Simulation summary

| Crystal | Space group | System | Method | Result |
|---|---|---|---|---|
| Sc3Rh2Al | P4/mmm | - | DFT (r2SCAN) | density of states within about 0.4 eV of the Fermi level 0.455 states/eV per atom |
| Mo4S7Te | P3m1 | point defect Fe_Mo (site 4 of 4), 1 in 12 | r2SCAN+D3(BJ) | substitution energy 2.28 eV |